Calculated properties

free pair of neutral titanium and iron atoms, lowest state found, referenced to the free atoms
functional: scalar-relativistic MP2
remark: not checked against measurements; far from CCSD(T), as second order isn't enough
interaction potential at an internuclear distance of 1 Å: 43.20 eV
interaction potential at an internuclear distance of 1.1 Å: 19.08 eV
interaction potential at an internuclear distance of 1.2 Å: 4.166 eV

an isolated pair of neutral Ni and Te atoms, lowest electronic state found, relative to the separate atoms
functional: scalar-relativistic MP2
remark: not checked against measurements; far from CCSD(T), as second order isn't enough
interaction potential at an internuclear distance of 1.5 Å: 11.99 eV

free pair of neutral palladium and xenon atoms, lowest state found, referenced to the free atoms
functional: scalar-relativistic PBE0
remark: not checked against measurements
interaction potential at an internuclear distance of 2.4 Å: -0.330 eV

free pair of neutral indium and hafnium atoms, lowest state found, referenced to the free atoms
functional: scalar-relativistic r2SCAN
remark: not checked against measurements; lacks spin-orbit coupling, which matters here
interaction potential at an internuclear distance of 1.8 Å: 9.806 eV
interaction potential at an internuclear distance of 2 Å: 3.732 eV
interaction potential at an internuclear distance of 2.2 Å: 0.789 eV
interaction potential at an internuclear distance of 2.4 Å: -0.633 eV
interaction potential at an internuclear distance of 2.6 Å: -1.309 eV